First-principles data

formula & symmetry & theory & remark & magnetic moment [μB per atom] \\
\hline
tetradymite-type Hf2PTe2 & - & optB86b-vdW & - & 0.0 \\
cubic Pb3Y & #221 & DFT-r2SCAN & - & 0.0 \\
orthorhombic K2O6PSb & #63 & DFT-r2SCAN & - & 0.0 \\
tetragonal Ag2P2Si & #122 & DFT-r2SCAN & - & 0.0 \\
monoclinic K3SnTe3 & #12 & r2SCAN+rVV10 & - & 0.0 \\
KTi2CO2 & P-3m1 & DFT-r2SCAN & - & 0.0 \\
monoclinic BiNaO2 & #15 & r2SCAN+rVV10 & - & 0.0 \\
Yb2O2(CN2) & P-3m1 & DFT-r2SCAN & the magnetic order is undecided & 0.3 \\
monoclinic INbTe & #12 & r2SCAN+rVV10 & - & 0.0 \\
monoclinic HK2NbO4 & #7 & PBE0 & - & 0.0 \\
Li6AsN & R-3m & DFT-PBEsol & - & 0.0 \\
monoclinic FH15Mg8 & #8 & DFT-HSE06 & - & 0.0 \\
orthorhombic chlorogermane & #36 & rev-vdW-DF2 & - & 0.0 \\
rock salt manganese selenide & - & r2SCAN+rVV10 & - & 0.0 \\
trigonal GaHSnSr & #156 & DFT-r2SCAN & - & 0.0 \\
half-Heusler NiSbZn & - & DFT-r2SCAN & - & 0.0 \\